r²SCAN gives trigonal Fe₅Si (P-3m1, trigonal) a Si atomic magnetic moment μ(Si) of -0.10 Bohr magnetons.
r²SCAN gives orthorhombic ZrFeGa (Imma, orthorhombic) a Zr atomic magnetic moment μ(Zr) of -0.53 Bohr magnetons, a Fe atomic magnetic moment μ(Fe) of 2.46 Bohr magnetons and a Ga atomic magnetic moment μ(Ga) of -0.03 Bohr magnetons.
r²SCAN predicts that rhombohedral Sc₂Mn₂Ni₁₅ (R-3m, rhombohedral) has a Sc atomic magnetic moment μ(Sc) of -0.16 Bohr magnetons and a Mn atomic magnetic moment μ(Mn) of 3.66 Bohr magnetons.
r²SCAN predicts that triclinic AgRh(PO₄)₂ (P-1, triclinic) has an Ag atomic magnetic moment μ(Ag) of 0.47 Bohr magnetons and a Rh atomic magnetic moment μ(Rh) of 0.46 Bohr magnetons.